Computed values

Within rev-vdW-DF2 on r2SCAN+rVV10 geometries, one triplet O2 molecule in bond-switching model of amorphous SiO2 at normal density (at one cell's bottleneck, in a ring of 7 Si and 7 O atoms, centred 2.46 Å from the nearest atom of the undisturbed glass, closest contact O to O 2.52 Å) (remark: the same calculation in r2SCAN+rVV10 missed its lab check on average over such films; the glass is a bond-switching model; the search can miss sites where the gas takes an electron or reacts) is found to have a barrier to permeation (highest point of the easiest path through the glass, relative to the free gas) of 0.57 eV.